Simulation summary

Calculations on Mn_Hf in hafnon (hafnium(IV) silicate) (charge +1, spin 2, about Cs symmetry, nucleus: Si with 4 O at 1.57 to 1.66 Å, 3.52 Å from the atom with the most spin) with r2SCAN on HSE06 geometries (remark: the ground state is unsure; the isotropic part lacks core polarization) yield a ²⁹Si a_iso of 7.54 MHz and an anisotropic ²⁹Si hyperfine constant b (A∥ = a + 2b) of -0.23 MHz.

With HSE06, we obtain for the Na_i-Mg_Si complex in α-quartz silicon(IV) oxide (P3221) (charge 0, spin 1/2, about C1 symmetry, nucleus: Si with 4 O at 1.60 to 1.64 Å, 1.64 Å from the atom with the most spin) (remark: the isotropic part lacks core polarization) a ²⁹Si a_iso of 19.4 MHz and an anisotropic ²⁹Si hyperfine constant b (A∥ = a + 2b) of -1.43 MHz.

With DD-PBE0 on HSE06 geometries, we obtain for the S_Si-In_Si complex in diamond cubic elemental silicon (charge 0, spin 1/2, about C3v symmetry, nucleus: Si with 4 Si at 2.36 to 2.37 Å, 5.87 Å from the atom with the most spin, mean of 6 alike) (remark: probably depends on the cell's size; the isotropic part lacks core polarization) a ²⁹Si a_iso of -19.3 MHz and an anisotropic ²⁹Si hyperfine constant b (A∥ = a + 2b) of -0.55 MHz.

Calculations on Co on Si's site in 3C-SiC (F-43m) (3C polytype, charge -1, spin 2, about D2d symmetry, nucleus: Si with 4 C at 1.85 to 1.90 Å, 3.07 Å from the atom with the most spin, mean of 4 alike) with DD-PBE0 on HSE06 geometries (remark: the isotropic part lacks core polarization) yield a ²⁹Si a_iso of -5.20 MHz and an anisotropic ²⁹Si hyperfine constant b (A∥ = a + 2b) of -0.75 MHz.

With HSE06, we obtain for Ir_Si in β-trisilicon tetranitride (charge -2, spin 1/2, about C1 symmetry, nucleus: Si with 4 N at 1.63 to 1.75 Å, 3.16 Å from the atom with the most spin) (remark: the ground state is unsure; the isotropic part lacks core polarization) a ²⁹Si a_iso of -7.43 MHz and an anisotropic ²⁹Si hyperfine constant b (A∥ = a + 2b) of -1.05 MHz.

With r2SCAN on HSE06 geometries, we obtain for the H_i-Sn_Ge complex in zinc-blende SiGe (F-43m) (an ordered alloy, charge 0, spin 1/2, about C3v symmetry, nucleus: Si with 4 Ge at 2.40 Å, 6.14 Å from the atom with the most spin, mean of 3 alike) (remark: this charge is never the stable one; sensitive to the k-mesh; rough, as it's sensitive to the k-mesh; the isotropic part lacks core polarization) a ²⁹Si a_iso of -6.24 MHz and an anisotropic ²⁹Si hyperfine constant b (A∥ = a + 2b) of -1.59 MHz.

Calculations on the F_O-F_O complex in zirconium(IV) silicate (ZrSiO4) (I41/amd) (charge +1, spin 1/2, about C2 symmetry, nucleus: Si with 4 O at 1.61 to 1.63 Å, 3.6 Å from the atom with the most spin, mean of 2 alike) with HSE06 (remark: this charge is never the stable one; the isotropic part lacks core polarization) yield a ²⁹Si a_iso of 0.32 MHz and an anisotropic ²⁹Si hyperfine constant b (A∥ = a + 2b) of -0.59 MHz.

With HSE06, we obtain for the W_Hf-Si_Hf complex in monoclinic hafnium(IV) oxide (P21/c) (charge 0, spin 1, about C1 symmetry, nucleus: Si with 4 O at 1.65 to 1.72 Å, part of the defect, 3.65 Å from the atom with the most spin) (remark: the isotropic part lacks core polarization) a ²⁹Si a_iso of -9.92 MHz and an anisotropic ²⁹Si hyperfine constant b (A∥ = a + 2b) of -0.57 MHz.

Calculations on F on O's site next to F on O's site in Si2N2O (Cmc21) (charge -1, spin 1/2, about Cs symmetry, nucleus: Si with 1 O at 1.64 Å and 3 N at 1.72 to 1.73 Å, 3.03 Å from the atom with the most spin, mean of 2 alike) with HSE06 (remark: this charge is never the stable one; the isotropic part lacks core polarization) yield a ²⁹Si a_iso of -28.3 MHz and an anisotropic ²⁹Si hyperfine constant b (A∥ = a + 2b) of -1.66 MHz.